Simulation summary

* ZrTi2SnS8 in C2/m, uniaxially strained by -1.5% along [100]: PBE+D3(BJ) longest distance from Zr to its first shell of neighbours 2.566 Å, mean transverse strain 0.195 %
* ZrSnSi2O8 in Immm: GGA-PBEsol longest distance from Zr to its first shell of neighbours 2.094 Å
* BaSrZr2O6 in Amm2, -1% biaxial strain in the (001) plane: GGA-PBEsol longest distance from Zr to its first shell of neighbours 2.110 Å, strain normal to the (001) plane 0.788 %
* ZrCS in C2/m, (001) in-plane biaxial strain of -1%: GGA-PBE longest distance from Zr to its first shell of neighbours 2.725 Å, strain normal to the (001) plane 0.688 %